Computed values

## bare copper(111), pentakis(dimethylamido)tantalum adsorbed on a full inhibitor layer of acetylacetone (enol) (bound by Hacac → C5H7O2* + ½ H2; 2.7 per nm²), less one molecule per cell,, cell footprint 1.48 nm²
transition-state theory on optB88-vdW//r²SCAN+rVV10 results
remark: not checked against measurements; with estimated vibrations
molecular desorption activation energy from the local Arrhenius slope at 250 °C: 1.09 eV
log10 of the molecular desorption rate constant in s⁻¹ at 150 °C: 6.7
log10 of the molecular desorption rate constant in s⁻¹ at 250 °C: 9.2
log10 of the molecular desorption rate constant in s⁻¹ at 350 °C: 10.8